Simulation summary

GaInO$_{18}$P$_6$ [No. 1] by MACE-MPA-0+D3(BJ) (machine-learned potential) → formation enthalpy -2.29 eV per atom
CCrMoN [No. 187] by r2SCAN meta-GGA → electronic density of states near the Fermi level (within about 0.2 eV) 0.372 states/eV per atom, isotropic shear modulus μ (Hill approximation) 252.0 GPa, Hill Young's modulus E$_H$ 613.2 GPa, elastic tensor component C$_{11}$ 636.5 GPa, elastic tensor component C$_{12}$ 177.6 GPa, elastic tensor component C$_{13}$ 200.2 GPa
BaEu3O4 [Pm-3m] by HSE06 hybrid DFT → largest atomic spin magnetic moment 6.799 μB
(100)-oriented S$_2$Sc$_2$Se surface [No. 119], 3.8 Å thick film by r2SCAN+D3(BJ) → E$_{vac}$ − E$_{VBM}$ 6.08 eV
CrBr3, sheet by DFT (PBEsol) → electron affinity (EA) 4.57 eV
(001)-oriented titanium(III) nitride surface, 18.9 Å thick film by DFT-LDA → work function Φ 3.30 eV [observed: TiN (Fm-3m): work function = 4.7 eV]
(11$\bar{2}$0)-oriented AuIrSn$_2$Zr$_2$ surface [No. 160], 6.8 Å thick film by r2SCAN+D3(BJ)-ATM → work function Φ 4.33 eV
(110)-oriented GeSiW surface [No. 107], 11.5 Å thick film by rev-vdW-DF2 (remark: doubtful: it includes the strain energy of another functional's geometry) → surface energy 2.26 J/m²
BC$_8$, atomically thin sheet, intermediate pair by HSE06 hybrid DFT (remark: doubtful) → work function Φ 5.97 eV
(0001)-oriented Al$_3$Cu$_2$ surface [No. 164], 10.0 Å thick film by DFT (PBEsol) → work function Φ 4.20 eV
MgZn2SeTe2 [Imm2], (100) surface, 6.4 Å film by PET-OMAD-S (machine-learned potential) → surface energy 0.34 J/m²
(11$\bar{2}$0)-oriented ordered GaP$_{0.4}$As$_{0.6}$ surface [No. 160], 4.0 Å thick film by PBE+D3 → E$_{vac}$ − E$_{VBM}$ 5.25 eV
(001)-oriented Cu$_3$Ni$_2$ surface [No. 12], 15.9 Å thick film by DFT (PBEsol) → computed VBM–CBM gap 0.00 eV
Ge$_2$SeSnTe$_2$ [No. 156], $\mathrm{As_{Te}}$ (3-fold site), on 1 of 8 sublattice sites by DFT (PBE) → a 4.170 Å, unit cell dimension c 10.97 Å, average distance from the dopant site to its 3 nearest neighbors 2.611 Å, volumetric strain based on volume per atom -2.519 %
WCrS4 [P-6m2] by rVV10 → a 3.156 Å, unit cell dimension c 12.32 Å
(001)-oriented selenium monosulfide surface [No. 123], 11.0 Å thick film by r2SCAN meta-GGA (remark: doubtful: it includes the strain energy of another functional's geometry) → surface energy 0.09 J/m²